We ran HSE06 on the (110) surface of Au8Sn (I4/mmm) (12.5 Å film) and found that its theoretical band gap E_g is 0.0 eV.
When a neutral vacant Ta site (VTa) in Ta2NbB6 (P-31m, #162) (27-atom cell) is calculated with HISS, the electronic density of states near the Fermi level (within about 0.4 eV) is 0.189 states/eV per atom.
We ran rev-vdW-DF2 on a sheet of 3R-Lu2CCl2 (1 layer) and found that its VBM depth below vacuum is 5.9 eV.
When the (001) surface of orthorhombic CaZrO3 (Pnma) (5.6 Å film) is calculated with HSE06, the VBM depth below vacuum is 6.5 eV.
We ran r²SCAN on the Tl5Br4I (100) surface (C2/m, #12) (20.3 Å film) and found that its VBM depth below vacuum is 5.5 eV.
We ran HISS on the (111) surface of Cs2UBr6 (Fm-3m) (6.4 Å film) and found that its highest spin magnetic moment among all atomic sites is 1.917 μB.
When the Ag3Zn4Al4 (100) surface (P-1, #2) (4.7 Å film) is calculated with r2SCAN+SOC, the theoretical band gap E_g is 0.0 eV.
When a Cu-for-Mg substitution (CuMg) in MgZnS2 (P3m1, #156) (1 in 9) is calculated with HSE06, the net magnetic moment of the simulation cell (spin only) is 1 μB.
When the Hf6ZrTi2 (10-10) surface (P6/mmm, #191) (4.2 Å film) is calculated with r²SCAN, the specific surface energy is 2.2 J/m².
When a Mn-for-Zn substitution (MnZn) in MgZnO2 (I-42d, #122) (under +0.75% of biaxial strain in the (001) plane, 1 in 8) is calculated with PBEsol, the energy of substitution is 0.5 eV.
When a Cl-for-Te substitution (ClTe) (next to 3 Na, 1 Sr and 2 Th) in Na2SrThTe4 (P2/m, #10) (1 in 16) is calculated with LC-ωPBE, the theoretical E_LUMO − E_HOMO is 4.652 eV, the net magnetic moment of the simulation cell (spin only) is 1 μB and the highest spin magnetic moment among all atomic sites is 0.258 μB.
We ran PBEsol on Ta substituting for W in Ba2MnWO6 (I4/mmm) (1 in 4) (remark: not the ground state) and found that its energy of substitution is -2.4 eV.